{"formula": "TlSnCl3", "sg": "#148", "case": "Ga_{Sn} center, substitution level 1/6", "xc": "r2SCAN+rVV10", "remark": "doubtful: it includes the strain energy of another functional's geometry", "substitution energy [eV]": 1.13}
{"formula": "RuNbO4", "sg": "P-421m", "case": "Se substituting for O (next to 1 Nb and 2 Ru), 1 in 16", "xc": "r2SCAN+D3(BJ)-ATM", "substitution energy [eV]": 4.21}
{"formula": "akimotoite (MgSiO3)", "sg": "R-3", "case": "Cu substituting for Si, 1 in 8", "xc": "DFT-r2SCAN", "substitution energy [eV]": 8.33}
{"formula": "Sn2GeSi", "sg": "#187", "case": "In_{Si} center, substitution level 1/8", "xc": "DFT-r2SCAN", "remark": "doubtful", "substitution energy [eV]": 0.29}
{"formula": "1T-PtTe2", "case": "Pb_{Pt} center, substitution level 1/9", "xc": "OFR2", "remark": "doubtful: it includes the strain energy of another functional's geometry", "substitution energy [eV]": 1.71}
{"formula": "ScInS2", "sg": "#166", "case": "Pb_{In} center, substitution level 1/7", "xc": "DFT-r2SCAN", "substitution energy [eV]": 0.60}
{"formula": "MgFe2O4", "sg": "P2/m", "case": "Ti substituting for Fe, 1 in 8", "xc": "DFT-r2SCAN", "substitution energy [eV]": -4.06}
{"formula": "Zr2Pd9Ge", "sg": "#123", "case": "Sc_{Zr} center, substitution level 1/4", "xc": "DFT-HSE06", "substitution energy [eV]": -0.46}
{"formula": "MgRh6Si4", "sg": "P-6m2", "case": "Sb substituting for Si (9-fold site), 1 in 12", "xc": "r2SCAN-L", "remark": "doubtful: it includes the strain energy of another functional's geometry", "substitution energy [eV]": 1.43}
{"formula": "ScIr2In", "sg": "P4/mmm", "case": "Au substituting for Ir, 1 in 16", "xc": "DFT-r2SCAN", "substitution energy [eV]": 0.54}
{"formula": "Pb2Bi2S3Po2", "sg": "#164", "case": "Se_{Po} center, substitution level 1/8", "xc": "vdW-DF-cx", "remark": "doubtful: it includes the strain energy of another functional's geometry", "substitution energy [eV]": -0.41}
{"formula": "Zr2AuZn", "sg": "#139", "case": "In_{Zn} center, substitution level 1/8", "xc": "DFT-PBEsol", "substitution energy [eV]": -0.22}
{"formula": "Sr4SiGe3", "sg": "#25", "case": "Ga_{Ge} center (site 1 of 3), substitution level 1/12", "xc": "DFT-PBEsol", "substitution energy [eV]": 0.31}
{"formula": "Ti2Al2Hf2C5", "sg": "#166", "case": "B_{C} center (5-fold site), substitution level 1/15", "xc": "DFT-HSE06", "substitution energy [eV]": 1.73}
{"formula": "MnCo2Ge", "sg": "#225", "case": "In_{Mn} center, substitution level 1/8", "xc": "BEEF-vdW", "remark": "doubtful: it includes the strain energy of another functional's geometry", "substitution energy [eV]": 2.02}
{"formula": "Heusler LiRhGa2", "case": "Fe_{Rh} center, substitution level 1/8", "xc": "r2SCAN+rVV10", "substitution energy [eV]": 1.73}